First-principles data

DD-RSH-CAM predicts that Mg-site Nb (Nb_{Mg}) in MgZn7Se8 (No. 216) (alloy with ordered site occupancies) has a FWHM at 300 K of the luminescence from electron capture by a centre of charge +2 of 0.34 eV.